{"formula": "ZnAlNO (100) surface", "sg": "Pca2₁", "case": "slab thickness = 13.7 Å", "xc": "HSE06", "mean nearest-neighbour distance [Å]": 1.836, "distance between the top and bottom atomic planes of the slab [Å]": 12.06, "shortest interatomic distance d_min [Å]": 1.746}